Simulation summary

According to r2SCAN+U, the (100) face of kosmochlor (NaCrSi<sub>2</sub>O<sub>6</sub>) has a surface energy of 1.41 J m-2.
At the r2SCAN+rVV10 level, stannite-type CuZn<sub>2</sub>InS<sub>4</sub> shows a mass density of 4.51 g/cm3, an energy relative to the most stable decomposition products of 5 meV per atom and a cohesive energy per atom of 3.59 eV/atom.